According to r2SCAN (on a learned potential's structures, which DFT didn't relax again where its forces were small, with any size correction from that potential's own relaxations), calcium zinc nitride (CaZn2N2) in P-3m1, #164 (ion: Zn, by: vacancy, directions: 1) has a migration barrier for Zn by vacancies of 0.13 eV. According to r2SCAN (on a learned potential's structures, which DFT didn't relax again where its forces were small, with any size correction from that potential's own relaxations), potassium zinc sulfide (K2ZnS2) in Ibam, #72 (ion: Zn, by: vacancy, directions: 1) has a migration barrier for Zn by vacancies of 1.13 eV.